Compound; Case; Functional; Remark; Stable charge across the gap of GaN [e]
a Ga vacancy with added 3 H near the interface of SiO2 on the polar faces of GaN; 3.3 Å into the GaN from interface 1, the Ga face, (0001), of GaN against SiO2; TASK; "one site in one model; shallow levels aren't counted"; 0.00